Simulation summary

Ir4SeO7 (space group P1), far pair by hybrid DFT (HSE06) → density of states N(E) averaged over approximately EF ± 0.4 eV 0.368 states/eV per atom
RbCd4P2As (space group R-3m), neutral P vacancy (VP), 32-atom cell, from the pure elements by hybrid DFT (HSE06) (remark: doubtful: it includes the strain energy of another functional's geometry) → E_f 1.80 eV
Zn6Te5S (space group P31m) by hybrid DFT (HSE06) → mixing energy relative to ZnTe and ZnS in the P63mc structure 20.42 meV per atom
MgY2Ni9 (space group R3m) by DFT (r2SCAN) → incompressibility 146 GPa
TlGeVCl6 (space group P312), neutral interstitial H (H_i), 27-atom cell, from the pure elements by DFT (r2SCAN) → E_f 0.59 eV
Pb3CdSe3Te (space group R3m), neutral Te on the Se site (TeSe) (site 1 of 3), 32-atom cell by DFT (r2SCAN) → computed largest eigenvalue gap in the neighborhood of the Fermi level 0.856 eV, computed gap between the highest occupied and lowest unoccupied levels 0.856 eV
SrMnF5 (space group C2/c) by AK13 (remark: not the ground state) → largest local magnetic moment (spin contribution) 3.828 Bohr magnetons
Sc8C3Se3O (space group R-3m), P replacing C (PC), 1 in 6 by DFT (r2SCAN) → lattice constant a 6.979 angstrom, lattice parameter c 18.18 angstrom, mean distance between the dopant and its 6 nearest neighbours 2.489 angstrom, ΔV_atom/V_atom 2.981 %
CoPtPdNi (space group I-4m2), (100) surface plane, 5.6 Å film by hybrid DFT (HSE06) (remark: doubtful: it includes the strain energy of another functional's geometry) → γ_surf 1.64 J m-2
YIrBi (space group P-62m), (10-10) surface, 13.1 Å film by DFT (PBEsol) → work function 3.31 eV
FeAs, thin film exposing the (001) face, about 9 Å thick, with Bi for the outermost As by DFT (PBEsol) → work function 4.30 eV
Co2NiCu (space group R3m), (11-20) surface plane, 7.4 Å film by HSE12s → density of states N(E) averaged over approximately EF ± 0.2 eV 0.227 states/eV per atom, near-EF spin polarization 27.75 %, largest local magnetic moment (spin contribution) 2.403 Bohr magnetons
Au6InSb (space group Pmm2) by DFT (r2SCAN) → computed bandgap 0.00 eV
La3Pd4 (space group R-3) by DFT (r2SCAN) → density of states N(E) averaged over approximately EF ± 0.4 eV 0.580 states/eV per atom
MgRhPdZn (space group F-43m) by DFT (r2SCAN) → density of states N(E) averaged over approximately EF ± 0.4 eV 0.289 states/eV per atom
ordered ZrS0.5Se1.25Te0.25 (space group P3m1), As replacing S (AsS) (site 1 of 2), 1 in 6 by DFT (r2SCAN) (remark: doubtful: it includes the strain energy of another functional's geometry) → substitution energy 2.68 eV
ordered BaSe0.5Te0.5 (space group R-3m), (11-20) surface plane, 19.0 Å film by DFT (r2SCAN) → computed bandgap 1.82 eV
HfTaNb (space group P3m1), (11-20) surface plane, 4.7 Å film by DFT (PBEsol) → γ_surf 2.18 J m-2
Rh3CoGa4 (space group P4/mmm), neutral Rh vacancy (14-fold site), 32-atom cell, from the pure elements by MACE-MPA-0 (machine-learned potential) → E_f 1.25 eV
TiW3 (space group Immm), (010) surface plane, 4.4 Å film by MS-B86bl → work function 4.46 eV
ordered Sn0.4375Ge0.5625 (space group P1), neutral Ge on the Sn site (GeSn) (site 4 of 7), 32-atom cell by DFT (r2SCAN) → avg. 1NN radial relaxation around the defect (+ outward, − inward) -0.121 angstrom, greatest distance moved by any host atom 0.158 angstrom
Y3AuAl3Ge2 (space group P-62m) by hybrid DFT (HSE06) (remark: doubtful: it includes the strain energy of another functional's geometry) → ΔEf -0.81 eV per atom
ordered Ga0.6Al0.4P0.8Sb0.2 (space group Cm) by B3LYP (remark: doubtful: the result may owe much to the strain of another method's geometry) → computed bandgap 0.58 eV
NbPt2, (110) film, about 10 Å thick, with Ta for the outermost Nb by WC → work function 4.97 eV